Calculated properties

a-InGaZnO₄ (cooling rate 3 K/ps), Ga atom (bonded to 4 O; 3.49 Å from the defect) at an O vacancy (charge +2; the missing O was bonded to 3 In; nearest metals In at 2.2 Å, In at 2.3 Å, In at 2.4 Å, Zn at 2.8 Å and Ga at 3.4 Å) / r2SCAN (remark: not checked against measurements; a learned potential made the glass; includes a lasting rearrangement of the glass; without the cell's charged background, about 0.2 eV higher per unit of positive charge; with the core hole its sign may differ) / initial-state Ga 1s core-level binding energy shift relative to the Ga average in the defect-free film: -0.43 eV / initial-state chemical shift of the Ga 1s XPS binding energy from the same atom's defect-free value: 0.01 eV
amorphous multicomponent oxide with In, Ga and Zn cations in a mole ratio of 1:3:2, Ga atom (bonded to 4 O; 2.47 Å from the defect) at an O vacancy holding one H (charge -1; as H on metal; the missing O was bonded to 1 In, 1 Ga and 1 Zn; nearest metals Zn at 1.8 Å, In at 2.3 Å, Ga at 2.8 Å, Zn at 3.2 Å and Ga at 3.5 Å) / r2SCAN (remark: not checked against measurements; a learned potential made the glass; metals trap two of the electrons, and in HSE06 such forms are almost never as stable as charge +1; includes a lasting rearrangement of the glass; without the cell's charged background, about 0.2 eV higher per unit of positive charge; with the core hole its sign may differ) / initial-state Ga 1s core-level binding energy shift relative to the Ga average in the defect-free film: 0.69 eV / initial-state chemical shift of the Ga 1s XPS binding energy from the same atom's defect-free value: 0.29 eV
amorphous indium-gallium oxide (1:2 In:Ga), Ga atom (bonded to 4 O; 3.15 Å from the defect) at interstitial H (charge -1; as H on metal; nearest metals Ga at 1.5 Å, In at 3.0 Å, In at 3.0 Å, Ga at 3.1 Å and Ga at 3.2 Å) / r2SCAN (remark: not checked against measurements; a learned potential made the glass; usually not the lowest form at this charge; without the cell's charged background, about 0.2 eV higher per unit of positive charge; with the core hole its sign may differ) / initial-state Ga 1s core-level binding energy shift relative to the Ga average in the defect-free film: 0.01 eV / initial-state chemical shift of the Ga 1s XPS binding energy from the same atom's defect-free value: -0.01 eV
amorphous-phase Ga₂O₃, Ga atom (neighbours O at 1.89, 1.92, 2.01 and 2.07 Å; H at 1.57 Å; nearest metal Ga at 2.92 Å; 1.57 Å from the defect) at an O vacancy holding one H (charge -1; as H on metal; the missing O was bonded to 3 Ga; nearest metals Ga at 1.7 Å, Ga at 1.9 Å, Ga at 2.2 Å, Ga at 2.7 Å and Ga at 3.2 Å) / r2SCAN (remark: not checked against measurements; a learned potential made the glass; metals trap two of the electrons, and in HSE06 such forms are almost never as stable as charge +1; without the cell's charged background, about 0.2 eV higher per unit of positive charge; with the core hole its sign may differ) / initial-state Ga 1s core-level binding energy shift relative to the Ga average in the defect-free film: 0.22 eV / initial-state chemical shift of the Ga 1s XPS binding energy from the same atom's defect-free value: 0.23 eV
amorphous indium-gallium oxide (1:1 In:Ga), Ga atom (neighbours O at 1.81, 1.87, 1.99 and 2.08 Å; H at 1.59 Å; nearest metal Ga at 3.04 Å; 1.58 Å from the defect) at an O vacancy holding one H (charge -1; as H on metal; the missing O was bonded to 3 In and 1 Ga; nearest metals Ga at 1.7 Å, In at 1.8 Å, In at 2.5 Å, Ga at 3.6 Å and Ga at 3.7 Å) / r2SCAN (remark: not checked against measurements; a learned potential made the glass; metals trap two of the electrons, and in HSE06 such forms are almost never as stable as charge +1; without the cell's charged background, about 0.2 eV higher per unit of positive charge; with the core hole its sign may differ) / initial-state Ga 1s core-level binding energy shift relative to the Ga average in the defect-free film: 0.05 eV / initial-state chemical shift of the Ga 1s XPS binding energy from the same atom's defect-free value: 0.25 eV
amorphous multicomponent oxide with In, Ga and Zn cations in a mole ratio of 1:2:1, Ga atom (bonded to 4 O; 3.68 Å from the defect) at interstitial H (charge +1; as a hydroxyl; nearest metals Zn at 2.4 Å, Zn at 2.5 Å, Zn at 2.7 Å, Ga at 3.1 Å and Ga at 3.1 Å) / r2SCAN (remark: not checked against measurements; a learned potential made the glass; without the cell's charged background, about 0.2 eV higher per unit of positive charge; with the core hole its sign may differ) / initial-state Ga 1s core-level binding energy shift relative to the Ga average in the defect-free film: 0.12 eV / initial-state chemical shift of the Ga 1s XPS binding energy from the same atom's defect-free value: 0.02 eV
amorphous multicomponent oxide with In, Ga and Zn cations in a mole ratio of 2:1:1, Ga atom (bonded to 4 O; 3.71 Å from the defect) at an O vacancy (charge 0; the missing O was bonded to 2 In and 1 Ga; nearest metals Ga at 1.6 Å, In at 1.9 Å, In at 2.6 Å, Zn at 2.7 Å and Zn at 2.9 Å) / r2SCAN (remark: not checked against measurements; a learned potential made the glass; with the core hole its sign may differ) / initial-state Ga 1s core-level binding energy shift relative to the Ga average in the defect-free film: 0.38 eV / initial-state chemical shift of the Ga 1s XPS binding energy from the same atom's defect-free value: 0.15 eV
amorphous multicomponent oxide with In, Ga and Zn cations in a mole ratio of 2:2:1, Ga atom (bonded to 4 O; 3.30 Å from the defect) at interstitial H (charge -1; as a hydroxyl; nearest metals In at 2.6 Å, In at 2.6 Å, In at 2.8 Å, Zn at 3.1 Å and In at 3.2 Å) / r2SCAN (remark: not checked against measurements; a learned potential made the glass; metals trap two of the electrons, and in HSE06 such forms are almost never as stable as charge +1; includes a lasting rearrangement of the glass; without the cell's charged background, about 0.2 eV higher per unit of positive charge; with the core hole its sign may differ) / initial-state Ga 1s core-level binding energy shift relative to the Ga average in the defect-free film: 0.27 eV / initial-state chemical shift of the Ga 1s XPS binding energy from the same atom's defect-free value: -0.05 eV
amorphous gallium-zinc oxide (5:1 Ga:Zn), Ga atom (bonded to 5 O; 2.59 Å from the defect) at interstitial H (charge +1; as a hydroxyl; nearest metals Zn at 2.4 Å, Ga at 2.6 Å, Ga at 2.6 Å, Zn at 2.8 Å and Zn at 2.8 Å) / r2SCAN (remark: not checked against measurements; a learned potential made the glass; without the cell's charged background, about 0.2 eV higher per unit of positive charge; with the core hole its sign may differ) / initial-state Ga 1s core-level binding energy shift relative to the Ga average in the defect-free film: -0.12 eV / initial-state chemical shift of the Ga 1s XPS binding energy from the same atom's defect-free value: 0.26 eV
amorphous multicomponent oxide with In, Ga and Zn cations in a mole ratio of 1:3:6, Ga atom (bonded to 4 O; 2.59 Å from the defect) at interstitial H (charge -1; as H on metal; nearest metals Zn at 1.7 Å, Zn at 1.7 Å, Ga at 2.6 Å, Zn at 2.7 Å and Ga at 3.0 Å) / r2SCAN (remark: not checked against measurements; a learned potential made the glass; usually not the lowest form at this charge; without the cell's charged background, about 0.2 eV higher per unit of positive charge; with the core hole its sign may differ) / initial-state Ga 1s core-level binding energy shift relative to the Ga average in the defect-free film: -0.24 eV / initial-state chemical shift of the Ga 1s XPS binding energy from the same atom's defect-free value: -0.08 eV